{"compound": "HfZnO3", "space_group": "R32", "method": "HSE06@PBE", "calculated energy band gap [eV]": 5.3}
{"compound": "Sc4AlN5", "space_group": "I4/m", "method": "DFT (PBEsol)", "calculated energy band gap [eV]": 0.2}